Computed values

[r2SCAN+rVV10] triclinic Ag4Hg3Se9Sn2(111) surface in P1: E_surf = 0.4 J m-2